First-principles data

Crystal	Space group	System	Method	Remark	Result
LiZn2AlO4	I-42m	neutral Zn vacancy, 40-atom cell	r2SCAN	-	average displacement of first-nearest-neighbor atoms away from the defect site 0.184 angstrom; largest displacement magnitude among host-lattice atoms 0.197 angstrom
AlNiSc2	P4/mmm	-	mBEEF	doubtful: it includes the strain energy of another functional's geometry	heat of formation -0.50 eV per atom
Na2CsP	Pmmn	neutral hydrogen interstitial, supercell size: 32 atoms	BEEF-vdW	-	calculated largest E_g near the Fermi energy 0.256 eV; calculated energy separation between the highest filled and lowest empty states 0.000 eV
(11-20) Zn2Hg2S3Te surface	P3m1	10.1 Å thin film	PBEsol	-	ionization potential 5.05 eV
Cd3Mg3SSe5	Cm	-	PBEsol+D3	doubtful: it includes the strain energy of another functional's geometry	E_mix (ref. Cd6SSe5 and Mg6SSe5, both P31m) 8.070 meV atom⁻¹
(010) NbLa2LiO6 surface	P2_1/c	8.6 Å thin film	r2SCAN	-	surface energy per unit area 1.08 J/m^2
Al2SiS	I-42d	sulfur-site selenium, 6.25% Se substitution	DD-r2SCANH	-	calculated largest E_g near the Fermi energy 1.927 eV; calculated energy separation between the highest filled and lowest empty states 1.927 eV
Ga2InAs3	Pmm2	gallium-site beryllium (site 2 of 3), substitution level 1/8	r2SCAN	doubtful	substitution energy E_sub 0.84 eV
(10-10) Al5Co surface	P-3m1	12.1 Å thin film	PBEsol	-	surface energy per unit area 1.23 J/m^2
(10-10) In3AuNi2Y3 surface	P-62m	6.5 Å thin film	HSE06	doubtful	DOS within ~0.2 eV of E_F 0.597 states/eV per atom
ZrHf4S8Te2	P3m1	-	r2SCAN+D3(BJ)	-	lattice parameter a 3.693 angstrom; c 30.47 angstrom
(110) indium monoantimonide-IV surface	Cmcm	13.0 Å thin film	r2SCAN+rVV10	doubtful	DOS within ~0.2 eV of E_F 0.443 states/eV per atom
In8Mg4Sr	C2/m	neutral indium vacancy (14-fold site), supercell size: 26 atoms	r2SCAN	-	average displacement of first-nearest-neighbor atoms away from the defect site -0.057 angstrom; largest displacement magnitude among host-lattice atoms 0.233 angstrom
Mn2GeI6	-	neutral Mn-on-Ge antisite in a sheet, 36-atom cell	r2SCAN	not the ground state	thickness excluding van der Waals radii 3.342 angstrom; average displacement of first-nearest-neighbor atoms away from the defect site -0.077 angstrom; largest displacement magnitude among host-lattice atoms 0.079 angstrom
CoNbHfSi2	C2/m	-	HSE06	-	DOS within ~0.2 eV of E_F 0.383 states/eV per atom
(10-10) ZnRh2Ba surface	R-3m	7.7 Å thin film	HSE06	-	E_vac − E_F 3.25 eV
Ni3PdFe	P-1	-	PET-OMat-S (machine-learned potential)	-	lowest optical phonon frequency at Γ (imaginary shown as negative) 116.7 cm⁻¹
MnP-type tungsten monophosphide	Pnma	-	optB88-vdW	-	DOS within ~0.2 eV of E_F 0.395 states/eV per atom
NiRh3Ru4	P-6m2	-	MACE-MPA-0 (machine-learned potential)	-	atomic volume 13.7 Å³/atom
(110) Al3Sc2La surface	P4/mmm	7.3 Å thin film	mBEEF	-	E_vac − E_F 3.66 eV
(100) PtK2H4 surface	P4_2/mnm	8.3 Å thin film	MS2	doubtful: it includes the strain energy of another functional's geometry	surface energy per unit area 0.23 J/m^2
(110) Bi2Ni surface	Pa-3	9.2 Å thin film	rev-vdW-DF2	doubtful: it includes the strain energy of another functional's geometry	surface energy per unit area 0.67 J/m^2
PtIr2Zr	P4/mmm	neutral platinum vacancy, supercell size: 32 atoms	PBEsol	-	DOS within ~0.4 eV of E_F 0.612 states/eV per atom
V2Fe3Si	P63/mmc	Nb substituting for V, 1 in 12	PBEsol	-	lattice parameter a 4.643 angstrom; c 7.460 angstrom; average distance from the impurity site to the 16 nearest atoms 2.765 angstrom; atomic volume change ΔΩ/Ω_0 0.970 %
(010) AlGa2Ru3 surface	Cmmm	19.0 Å thin film	BLYP	-	E_vac − E_F 4.13 eV
BaSrPtSi	-	(11-20) film, about 11 Å thick (on the ordered crystal's own axes)	r2SCAN	-	calculated electronic band gap 0.00 eV
BiCa2SbSe4F2	Imma	-	rev-vdW-DF2	-	heat of formation -1.76 eV per atom
lanthanum aluminum germanide	P6_3/mmc	-	optB88-vdW	doubtful	DOS within ~0.4 eV of E_F 0.299 states/eV per atom
In5Al	Cmmm	-	r2SCAN+SOC	doubtful	DOS within ~0.2 eV of E_F 0.344 states/eV per atom
(110) ZnIrCrTi surface	F-43m	6.4 Å thin film	PBEsol	-	calculated electronic band gap 0.00 eV
Zn5Cd5S8Se2	Cm	neutral zinc vacancy (site 2 of 5), 40 atoms per supercell, pure elements as reference	r2SCAN+rVV10	doubtful: it includes the strain energy of another functional's geometry	formation energy E_f 4.52 eV
AgZnGaS3	Cm	(010) surface, 9.5 Å film	SevenNet-0 (machine-learned potential)	-	surface energy per unit area 0.31 J/m^2